A Rb atom occupying a K lattice site (site 1 of 2) in dipotassium diselenide (KSe) (space group P-62m, no. 189) (site fraction 1/18) was studied in r2SCAN+SOC (remark: doubtful: it includes the strain energy of another functional's geometry), where its substitution energy equals 0.08 eV.